First-principles data

Q: What does PBE give for K2NiF4-type O$_{4}$Sr$_{2}$Ti (+2% equibiaxial strain in (110))?
A: The strain normal to the (110) plane is -1.232 %.

Q: What does PET-MAD-S 1.6 (machine-learned potential) give for a two-dimensional (2D) nanosheet of Bi$_{2}$Se$_{3}$ (+2% in-plane biaxial strain)?
A: The lowest optical phonon at the zone centre (negative if imaginary) is 33.09 cm⁻¹.

Task: estimate the r2SCAN result for Ge$_{4}$Si$_{4}$Ti$_{3}$Zr (space group C2) (-1% uniaxial deformation along [001]).
Answer: density of states within about 0.4 eV of the Fermi level 0.333 states/eV per atom, energy relative to the unstrained cell 1.552 meV/atom and uniaxial stress, positive in tension -3.146 GPa

Q: What does PET-OMat-S (machine-learned potential) give for B$_{4}$CoNi$_{3}$ (space group Pm)?
A: The shear modulus (Hill average) is 111.7 GPa, the Young's modulus (Hill average) is 294.0 GPa, the Poisson's ratio (Hill average) is 0.317, the longitudinal speed of sound in a polycrystal is 7.574 km/s, the transverse speed of sound in a polycrystal is 3.924 km/s and the elastic Debye temperature is 654.8 K.